First-principles data

Formula & Symmetry & Theory & Result \\
\hline
Zn3Ca4F14 & No. 189 & r2SCAN shifted to the HSE06 gap & refractive index at long wavelengths 1.50; electronic permittivity 2.25; refractive index at 589 nm 1.51; birefringence at long wavelengths 0.003; birefringence at 589 nm 0.003; Abbe number 100 \\
beta-calcium pentafluoroaluminate & - & r2SCAN shifted to the HSE06 gap & refractive index at long wavelengths 1.39; electronic permittivity 1.92; refractive index at 589 nm 1.39; birefringence at long wavelengths 0.005; birefringence at 589 nm 0.005; Abbe number 120 \\
SnCaLi2Br6 & No. 146 & r2SCAN+rVV10 shifted to the HSE06 gap & refractive index at long wavelengths 2.00; electronic permittivity 3.99; refractive index at 589 nm 2.08; birefringence at long wavelengths 0.028; birefringence at 589 nm 0.031; Abbe number 17 \\
TaBaCsS4 & No. 11 & r2SCAN+rVV10 shifted to the HSE06 gap & refractive index at long wavelengths 2.11; electronic permittivity 4.46; refractive index at 589 nm 2.21; birefringence at long wavelengths 0.056; birefringence at 589 nm 0.068; Abbe number 15 \\
V2Zn4O9 & No. 165 & r2SCAN shifted to the HSE06 gap & refractive index at long wavelengths 2.39; electronic permittivity 5.71; refractive index at 589 nm 2.54; birefringence at long wavelengths 0.168; birefringence at 589 nm 0.206; Abbe number 11 \\
C11H16N2O4S & No. 4 & r2SCAN+rVV10 shifted to the HSE06 gap & refractive index at long wavelengths 1.71; electronic permittivity 2.93; refractive index at 589 nm 1.76; birefringence at long wavelengths 0.085; birefringence at 589 nm 0.099; Abbe number 21 \\
CrLi3NaSbO6 & No. 5 & r2SCAN+U shifted to the HSE06 gap & refractive index at long wavelengths 1.84; electronic permittivity 3.39; refractive index at 589 nm 1.87; birefringence at long wavelengths 0.074; birefringence at 589 nm 0.081; Abbe number 41 \\
Cs3OsN3 & P63/m & r2SCAN+rVV10 shifted to the HSE06 gap & refractive index at long wavelengths 1.94; electronic permittivity 3.75; refractive index at 589 nm 2.00; birefringence at long wavelengths 0.193; birefringence at 589 nm 0.213; Abbe number 19 \\
PdBiTeO6 & No. 163 & r2SCAN shifted to the HSE06 gap & refractive index at long wavelengths 2.48; electronic permittivity 6.14; refractive index at 589 nm 2.35; birefringence at long wavelengths 0.228; birefringence at 589 nm 0.101; onset of direct absorption at 1 per μm 1.92 eV \\
C5H16N2O11S2U & No. 2 & r2SCAN+rVV10 shifted to the HSE06 gap & refractive index at long wavelengths 1.67; electronic permittivity 2.79; refractive index at 589 nm 1.69; birefringence at long wavelengths 0.050; birefringence at 589 nm 0.049; Abbe number 41 \\
C12H12CdO6 & No. 20 & r2SCAN+rVV10 shifted to the HSE06 gap & refractive index at long wavelengths 1.85; electronic permittivity 3.41; refractive index at 589 nm 1.94; birefringence at long wavelengths 0.141; birefringence at 589 nm 0.202; Abbe number 10 \\
Zn2CaK3F9 & No. 164 & r2SCAN shifted to the HSE06 gap & refractive index at long wavelengths 1.44; electronic permittivity 2.09; refractive index at 589 nm 1.45; birefringence at long wavelengths 0.001; birefringence at 589 nm 0.001; Abbe number 100 \\
N2H8PtBr6 & No. 225 & r2SCAN+rVV10 shifted to the HSE06 gap & refractive index at long wavelengths 2.15; electronic permittivity 4.62; refractive index at 589 nm 2.36; onset of direct absorption at 1 per μm 2.62 eV; calculated onset above band gap 0.67 eV; onset of direct absorption at 10 per μm 2.80 eV \\
InI2Br & P1 & r2SCAN+rVV10 shifted to the HSE06 gap & refractive index at long wavelengths 2.21; electronic permittivity 4.89; refractive index at 589 nm 2.36; birefringence at long wavelengths 0.060; birefringence at 589 nm 0.074; onset of direct absorption at 1 per μm 2.86 eV \\
Ba4GdSbO8 & Cmmm & r2SCAN shifted to the HSE06 gap & refractive index at long wavelengths 1.92; electronic permittivity 3.68; refractive index at 589 nm 1.95; birefringence at long wavelengths 0.039; birefringence at 589 nm 0.041; Abbe number 41 \\
K3CrO6H6 & No. 167 & r2SCAN+U shifted to the HSE06 gap & refractive index at long wavelengths 1.59; electronic permittivity 2.54; refractive index at 589 nm 1.61; birefringence at long wavelengths 0.049; birefringence at 589 nm 0.052; Abbe number 47 \\
BiSb3Te6 & R-3m & r2SCAN+rVV10 shifted to the HSE06 gap & refractive index at long wavelengths 5.82; electronic permittivity 33.9; refractive index at 589 nm 6.07; birefringence at long wavelengths 0.460; birefringence at 589 nm 2.023; onset of direct absorption at 1 per μm 0.72 eV \\
BaSm2PdO5 & P4/mbm & r2SCAN shifted to the HSE06 gap & refractive index at long wavelengths 2.16; electronic permittivity 4.65; refractive index at 589 nm 2.21; birefringence at long wavelengths 0.065; birefringence at 589 nm 0.080; Abbe number 29 \\
Rb6Ge2O7 & No. 14 & r2SCAN shifted to the HSE06 gap & refractive index at long wavelengths 1.64; electronic permittivity 2.68; refractive index at 589 nm 1.66; birefringence at long wavelengths 0.012; birefringence at 589 nm 0.013; Abbe number 44 \\
KMnSe2O8 & No. 2 & r2SCAN shifted to the HSE06 gap & refractive index at long wavelengths 1.76; electronic permittivity 3.10; refractive index at 589 nm 1.81; birefringence at long wavelengths 0.075; birefringence at 589 nm 0.104; Abbe number 19 \\
USc3Tl3S8 & No. 166 & r2SCAN+rVV10 shifted to the HSE06 gap & refractive index at long wavelengths 2.53; electronic permittivity 6.40; refractive index at 589 nm 2.84; birefringence at long wavelengths 0.028; birefringence at 589 nm 0.320; onset of direct absorption at 1 per μm 2.11 eV \\
GaYPbCl6 & No. 102 & r2SCAN+rVV10 shifted to the HSE06 gap & refractive index at long wavelengths 1.91; electronic permittivity 3.66; refractive index at 589 nm 1.98; birefringence at long wavelengths 0.041; birefringence at 589 nm 0.043; Abbe number 20 \\
Pd2OF2 & No. 141 & r2SCAN shifted to the HSE06 gap & refractive index at long wavelengths 2.00; electronic permittivity 4.00; refractive index at 589 nm 2.15; birefringence at long wavelengths 0.245; birefringence at 589 nm 0.321; Abbe number 7.1 \\
ScHoK2S4 & No. 10 & r2SCAN shifted to the HSE06 gap & refractive index at long wavelengths 2.20; electronic permittivity 4.85; refractive index at 589 nm 2.32; birefringence at long wavelengths 0.124; birefringence at 589 nm 0.163; Abbe number 13 \\
TaCuLi2S4 & No. 31 & r2SCAN shifted to the HSE06 gap & refractive index at long wavelengths 2.43; electronic permittivity 5.90; refractive index at 589 nm 2.68; birefringence at long wavelengths 0.212; birefringence at 589 nm 0.349; Abbe number 5.5 \\
Ra2LaCu2CoO7 & Pmmm & r2SCAN+U shifted to the HSE06 gap & refractive index at long wavelengths 2.51; electronic permittivity 6.31; refractive index at 589 nm 3.26; birefringence at long wavelengths 0.388; birefringence at 589 nm 0.972; onset of direct absorption at 1 per μm 2.18 eV \\
silver orthovanadate (Ag3VO4) & No. 31 & r2SCAN shifted to the HSE06 gap & refractive index at long wavelengths 2.26; electronic permittivity 5.12; refractive index at 589 nm 2.40; birefringence at long wavelengths 0.075; birefringence at 589 nm 0.107; onset of direct absorption at 1 per μm 2.72 eV \\
AgTeBr & No. 11 & r2SCAN+rVV10 shifted to the HSE06 gap & refractive index at long wavelengths 2.85; electronic permittivity 8.12; refractive index at 589 nm 3.46; birefringence at long wavelengths 0.834; birefringence at 589 nm 1.625; onset of direct absorption at 1 per μm 1.45 eV \\
β-NiB4O7 & - & r2SCAN+U shifted to the HSE06 gap & refractive index at long wavelengths 1.74; electronic permittivity 3.04; refractive index at 589 nm 1.76; birefringence at long wavelengths 0.024; birefringence at 589 nm 0.025; Abbe number 85 \\
trivanadium heptoxide (V3O7) & No. 59 & r2SCAN+U+rVV10 shifted to the HSE06 gap & refractive index at long wavelengths 2.25; electronic permittivity 5.04; refractive index at 589 nm 2.47; birefringence at long wavelengths 0.277; birefringence at 589 nm 0.482; onset of direct absorption at 1 per μm 2.43 eV \\
Rb3KZn2Sn2 & Pm & r2SCAN shifted to the HSE06 gap & refractive index at long wavelengths 3.06; electronic permittivity 9.34; refractive index at 589 nm 4.27; birefringence at long wavelengths 0.606; birefringence at 589 nm 1.566; onset of direct absorption at 1 per μm 1.00 eV \\
K3AlO3 & C2/m & r2SCAN shifted to the HSE06 gap & refractive index at long wavelengths 1.61; electronic permittivity 2.58; refractive index at 589 nm 1.63; birefringence at long wavelengths 0.005; birefringence at 589 nm 0.005; Abbe number 44 \\